Computed values

[rVV10] montroydite (HgO) (space group Pnma), Ge substituting for Hg, 1 in 16: substitutional energy = -1.9 eV
[HSE06] Zn4Mg4S5Te3 (space group P3m1), As_{Te} (site 3 of 3), site fraction 1/9 (remark: doubtful: it includes the strain energy of another functional's geometry): substitutional energy = 1.4 eV
[r2SCAN+SOC] Sc4NS (space group C2/m), C_{S}, site fraction 1/6 (remark: doubtful: it includes the strain energy of another functional's geometry): substitutional energy = 2.2 eV
[r2SCAN] Cd2Pb5Se2Te5 (space group Cm), Br_{Te} (site 2 of 5), site fraction 1/15 (remark: doubtful: it includes the strain energy of another functional's geometry): substitutional energy = -0.5 eV
[SevenNet-l3i5 (machine-learned potential)] Cu3Au-type SnPd3, Pt_{Pd}, site fraction 1/24: substitutional energy = 0.1 eV
[MACE-MPA-0 (machine-learned potential)] Hf8Si (space group I4/mmm), V substituting for Hf (next to 10 Hf and 2 Si), 1 in 24: substitutional energy = 0.5 eV
[HSE06] niobium silicide (Nb3Si2) (space group P4/mbm), Au_{Si}, site fraction 1/12: substitutional energy = 1.4 eV
[PBEsol] Hf3Ni2Si4 (space group C2/m), As substituting for Si (3-fold site), 1 in 12: substitutional energy = 0.8 eV